Computed values

formula; system; theory; remark; bond length Si-H [Å]; bond length Si-N [Å]; bond length Si-O (to the surface) [Å]; height above the adsorbate-free surface's top heavy atom [Å]
Ge(100)-(2×1) with one OH and one H coadsorbed on each dimer in a non-alternating arrangement along the row; "Si atom (in C4H12NSi; bonded to 2 H and N, and to O of the surface) of the adsorbed product of the step O-H* + SiH2(NEt2)2 → O-SiH2(NEt2)* + HNEt2, adsorbate coverage of 0.78 per nm²"; r2SCAN+rVV10; the product may have lower forms; 1.49; 1.75; 1.62; 0.7